r²SCAN run on Au1 Ge4 La2 Zn3 (space group P-4m2, #115) finished: DOS at EF with SOC = 0.19 per eV per atom
r²SCAN run on Ni12 Sb3 Si1 (space group P4/mmm, #123) finished: DOS at EF with SOC = 0.77 per eV per atom